[r²SCAN with spin–orbit coupling] Hf2V3Mn [R-3m]: Mn orbital magnetic moment (spin quantization axis along c) = -0.017 μ_B, orbital contribution to the Hf magnetic moment with spins oriented along the a axis = 0.012 μ_B, orbital contribution to the V magnetic moment with spins oriented along the a axis = -0.061 μ_B
[r²SCAN with HSE06 band edges] SrBi2O6 [P-31m], chlorine dopant on an oxygen site, in equilibrium with the phases into which the crystal would decompose (remark: further charges may be stable): E_form at the VBM (q = +1) = -0.40 eV
[r²SCAN] Nb3Ir2Pt [P4/mmm], 193Ir Mössbauer spectrum: ΔEQ(Ir) = 0.85 mm/s, Vzz(Ir) = 5.48 ×10²¹ V/m², EFG asymmetry parameter η at the Ir site = 0.00
[r²SCAN with HSE06 band edges] La2ScAlO6 [P2_1/c], scandium on the lanthanum site: unpaired-spin count for q = -2 = 2
[r²SCAN with spin–orbit coupling] Ni2Pt9Zn [P4/mmm]: Ni orbital magnetic moment (spin quantization axis along c) = 0.022 μ_B, orbital contribution to the Ni magnetic moment with spins oriented along the a axis = 0.024 μ_B
[r²SCAN] aluminate sodalite Cd4Al6O12S, at 600 K: cutoff frequency for 50% of the phonon heat transport = 42 1/cm, cutoff frequency for 90% of the phonon heat transport = 178 1/cm
[r²SCAN with spin–orbit coupling] Hf5FeRu4 [P4/mmm]: orbital moment μL of Fe with magnetisation parallel to [110] = 0.014 μ_B
[r²SCAN] Y2AuZn16 [R3m], 197Au Mössbauer spectrum: ΔEQ(Au) = -0.68 mm/s, Vzz(Au) = -6.43 ×10²¹ V/m², EFG asymmetry parameter η at the Au site = 0.00
[r²SCAN] Ti4Fe3Cu [P4/mmm]: magnon bandwidth = 481 meV
[r²SCAN+rVV10] film of BAs(110) on Cu3TaSe4(110): interface separation energy = 0.63 J m-2, interface dipole barrier = -1.36 eV
[GW (G0W0 from r²SCAN)] LuCuO2 [P6_3/mmc]: theoretical lowest direct bandgap = 4.31 eV, VBM quasiparticle weight Z = 0.69, Z_CBM = 0.76, theoretical band gap with SOC = 4.02 eV, theoretical Eg^dir (with SOC) = 4.27 eV
[r²SCAN+rVV10 and r²SCAN] Tl2O (dithallium oxide) [R-3m]: m*_pol (electron) = 0.19 m_e
[r²SCAN with spin–orbit coupling] BiIn2GaS6 [P2_1/m]: σ/τ at zero doping and T = 900 K = 7.1e-05 ×10¹⁸ per Ω m s
[r²SCAN] YSbS [I4/mmm]: visible light transmittance of a 10 nm film = 44 %
[r²SCAN] Au2InGe [R-3m], 197Au Mössbauer spectrum: ΔEQ(Au) = 0.54 mm/s, Vzz(Au) = 5.13 ×10²¹ V/m², EFG asymmetry parameter η at the Au site = 0.00
[GW (G0W0 from r²SCAN)] chalcopyrite CuBSe2: theoretical lowest direct bandgap = 2.55 eV, theoretical band gap with SOC = 2.53 eV, theoretical Eg^dir (with SOC) = 2.53 eV
[r²SCAN] Ba2Ag3AuZn4 [P-4m2], 197Au Mössbauer spectrum: ΔEQ(Au) = 2.60 mm/s, Vzz(Au) = 24.5 ×10²¹ V/m², EFG asymmetry parameter η at the Au site = 0.00
[r²SCAN] Cr2NiPt5 [Pbam]: EFG asymmetry parameter η at the Ni site = 0.05
[r²SCAN with spin–orbit coupling] La2ZnMnO6 [R-3]: Mn orbital magnetic moment (spin quantization axis along c) = -0.015 μ_B, orbital contribution to the Mn magnetic moment with spins oriented along the a axis = -0.013 μ_B
[r²SCAN+U shifted to the HSE06 gap] Ta2MoO6 [P4_2/mnm]: direct contribution to the absorption coefficient at 589 nm = 10 per μm
[r²SCAN] LuNbO4 [C2/m], at 600 K: 50% thermal conductivity accumulation frequency at 100 nm grain size = 92 1/cm, 90% thermal conductivity accumulation frequency at 100 nm grain size = 577 1/cm
[r²SCAN+U+rVV10] K2EuCuCl6 [P-1]: PDOS(EF) of europium 5d orbitals per eV per atom of Eu = 0.032, PDOS(EF) of europium 4f orbitals per eV per atom of Eu = 2.57, PDOS(EF) of copper 3d orbitals per eV per atom of Cu = 0.85, PDOS(EF) of chlorine 3p orbitals per eV per atom of Cl = 0.092
[r²SCAN] Cs2PtHg [P-3m1]: Vzz(Pt) = -26.6 ×10²¹ V/m², EFG asymmetry parameter η at the Pt site = 0.00
[r²SCAN] V3CrMn [Cmcm]: stiffness coefficient c44 = 46.5 GPa, stiffness coefficient c66 = 50.6 GPa
[r²SCAN with HSE06 band edges] HfNi2Si2 on AlGaN2(10-10) (remark: this method failed its lab check): n-type Schottky barrier height = 1.17 eV, p-type Schottky barrier height = 3.01 eV
[r²SCAN] Pd3In [Pm-3m], neutral missing indium atom, In-rich (remark: ends as Pd on In's site, 4.9 Å from a vacancy of Pd): E_f = 2.92 eV
[DD-RSH-CAM] Te2SO7 [Pmn2_1], vanadium dopant on a tellurium site: (0/+1) level relative to the valence band maximum = 1.33 eV
[r²SCAN with spin–orbit coupling] Sc3MnB7 [Cmcm]: orbital contribution to the Mn magnetic moment with spins oriented along the a axis = 0.011 μ_B
[r²SCAN] TiNbCAs [P-6m2]: formation energy relative to the convex hull = 3 meV atom⁻¹
[r²SCAN] Y4Cu3Al [Pmm2]: free-carrier plasma frequency = 2.73 eV, RMS Fermi velocity = 2.89 ×10⁵ m/s, bulk resistivity × electron mean free path = 20.8 ×10⁻¹⁶ Ω m², minimum plasma frequency = 1.71 eV, maximum plasma energy ħω_p = 3.63 eV, ρλ product along the best axis = 12.7 ×10⁻¹⁶ Ω m²
[r²SCAN shifted to the HSE06 gap] Sr2Ag2F7 [C2/m]: direct contribution to the absorption coefficient at 589 nm = 11 per μm, ideal solar cell efficiency η (thickness L = 0.5 μm, direct absorption) = 19.3 %
[r²SCAN] Mg2Hf2Pt3 [R-3m]: abs(CQ) for Hf = 2156 MHz